Computed values

short-circuited Ru(0001)/Pca2_1-HfO2(111)/Ru(0001) heterostructure, 6 cation planes thick, hcp Ru strained to fit the film, abrupt single-domain model, polarization counted from cubic fluorite, polarized from bottom to top, with one O vacancy just under cation plane 3 from the bottom (by its place in the cubic fluorite), on a site that is fourfold in the bulk, one per 45 Å², neutral cell | PBEsol with a finer k-mesh on r2SCAN+rVV10 geometries (remark: not checked against measurements) | vacancy formation energy E_f (O2 reference at 0 K, no correction): 6.20 eV